Within r²SCAN, Zn_Ga at the perfect screw dislocation in gallium arsenide in F-43m, no. 216 (Burgers vector 1/2⟨110⟩, line along ⟨110⟩, core structure: glide set, reconstructed with a double period, one defect per 16.0 Å of line) (remark: this method missed its lab check in Si) is found to have a segregation energy to the dislocation for charge state -1, sign chosen so that positive means attraction of 0.22 eV. N interstitial at the Si-core 90° Shockley partial dislocation in silicon carbide in F-43m, no. 216 (Burgers vector 1/6⟨112⟩, line along ⟨110⟩, glide plane (111), core structure: glide set, with the double-period reconstruction, one defect per 12.3 Å of line) was studied in r²SCAN (remark: this method missed its lab check in Si; the core shifts or is rebuilt, so it depends on the defects' spacing), where its E_b to the dislocation (E_b > 0 attractive), E_F − E_VBM = 0.52 eV equals 4.08 eV and its E_b to the dislocation (E_b > 0 attractive), E_F − E_VBM = 1.72 eV equals 3.35 eV. Pd on Si's site at the 90° Shockley partial in Si in Fd-3m (Burgers vector 1/6⟨112⟩, line along ⟨110⟩, glide plane (111), core structure: glide set, with the double-period reconstruction, one defect per 15.4 Å of line) was studied in dielectric-dependent r²SCAN hybrid on r²SCAN geometries (remark: the same calculation in r2SCAN missed its lab check), where its segregation energy to the dislocation for charge state 0, sign chosen so that positive means attraction equals 1.27 eV.